Calculations on substitutional Sn_Cu at the coincidence boundary between θ-CuAl2 (001) with Al termination and TiN (001) (site of lowest segregation energy, one solute atom per 0.72 nm², near-coincidence match of 1:4 surface cells, in-plane rotation 0°, misfit accommodated by straining TiN 0.3% and 0.3%) with r2SCAN (remark: an idealized interface, with no sites tried inside the TiN) yield a shortest Sn-Al distance from the solute of 2.56 Å, a shortest Sn-Cu distance from the solute of 2.83 Å, a shortest Sn-Ti distance from the solute of 2.85 Å, a shortest Sn-N distance from the solute of 3.15 Å and a Voronoi volume of the Sn solute of 18.1 Å³.